First-principles data

Task: estimate the DFT (PBEsol) result for Co on Rh's site at the 1/2⟨110⟩ 60° dislocation in Rh (space group Fm-3m) (Burgers vector 1/2⟨110⟩, line along ⟨110⟩, glide plane (111), one defect per 8.0 Å of line).
Answer: Co nearest-neighbour distance in bulk 2.65 angstrom, Löwdin atomic charge on Co (bulk) 0.45 e and m_Hirshfeld(Co) in the bulk 1.54 Bohr magnetons

Q: What does DFT (r2SCAN) give for interstitially incorporated Co in amorphous Al2O3 (charge +3, mean over cells' lowest sites) (remark: this method missed its lab check; a learned potential made the glass; an electronic state is unsure)?
A: The shortest interatomic distance from Co is 1.83 angstrom.

Task: estimate the DFT (PBEsol) result for Co on W's site at the 1/2⟨111⟩ screw dislocation in W (space group Im-3m) (Burgers vector 1/2⟨111⟩, line along ⟨111⟩, one defect per 8.2 Å of line).
Answer: Co nearest-neighbour distance in bulk 2.72 angstrom, Löwdin atomic charge on Co (bulk) 0.51 e and m_Hirshfeld(Co) in the bulk 1.48 Bohr magnetons

Q: What does DFT (r2SCAN) give for interstitially incorporated Co in amorphous HfSiO4 (charge -1, mean over cells' lowest sites) (remark: this method missed its lab check; a learned potential made the glass)?
A: The shortest interatomic distance from Co is 1.95 angstrom.

Q: What does DFT (r2SCAN) give for Co substituting for Al at the (111) superlattice intrinsic stacking fault (SISF) in cubic Al3Sc (space group Pm-3m, #221) (with a shift of 1/3[-1-12])?
A: The distance between cobalt and its closest atom, for Co on the site nearest the fault plane is 2.691 angstrom, the Bader charge of Co far from the fault is -0.96 e, the Co nearest-neighbour distance far from the fault plane is 2.772 angstrom and the V_rel (far from the fault) is -5.0 Å³.

Task: estimate the DFT (PBEsol) result for substitutional Co (Al site) at the 1/2⟨110⟩ dislocation of edge character in cubic Al (space group Fm-3m, #225) (Burgers vector 1/2⟨110⟩, line along ⟨112⟩, glide plane (111), one defect per 9.8 Å of line).
Answer: Co nearest-neighbour distance in bulk 2.73 angstrom and Löwdin atomic charge on Co (bulk) 0.52 e

Q: What does DFT (r2SCAN) give for interstitially incorporated Co in amorphous InGaZnO4 (charge +3, mean over cells' lowest sites) (remark: this method missed its lab check; a learned potential made the glass)?
A: The shortest interatomic distance from Co is 1.81 angstrom.

Task: estimate the DFT (PBEsol) result for substitutional Co on the Ti site at a prismatic ⟨a⟩ edge dislocation in hexagonal Ti (space group P63/mmc, #194) (Burgers vector 1/3⟨11-20⟩, line along [0001], glide plane (1-100), one defect per 9.2 Å of line).
Answer: Co nearest-neighbour distance in bulk 2.42 angstrom and Löwdin atomic charge on Co (bulk) 0.20 e

Task: estimate the DFT (r2SCAN) result for substitutional Co on the Ge site at the 90° Shockley partial dislocation in cubic Ge (space group Fd-3m, #227) (Burgers vector 1/6⟨112⟩, line along ⟨110⟩, glide plane (111), core structure: glide set, with the double-period reconstruction, one defect per 16.1 Å of line).
Answer: Co nearest-neighbour distance at the dislocation core (q = -1) 2.31 angstrom, Löwdin charge on Co at the dislocation core in charge state -1 0.76 e, Hirshfeld magnetic moment of Co at the dislocation core in charge state -1 1.80 Bohr magnetons, distance from the dislocation core center to the most stable site, q = -1 0.7 angstrom and ΔV/V (Voronoi) of its most favorable site in the clean core (q = -1) 2.6 %